At the DFT-HSE06 level, the N_{C}–Mg_{C} pair in C (carbon) [Fd-3m, No. 227] (charge +1, spin 1, about C3v symmetry, nucleus: C with 4 C at 1.49 to 1.56 Å, 1.49 Å from the atom with the most spin, mean of 6 alike) shows a ¹³C hyperfine A-tensor eigenvalue closest to zero of -4.22 MHz, a middle principal component of the carbon-13 HFC tensor (ordered by magnitude) of -7.72 MHz, an A(¹³C) principal value (largest in magnitude) of -8.73 MHz and a core polarisation term of the ¹³C isotropic HFCC of -0.39 MHz.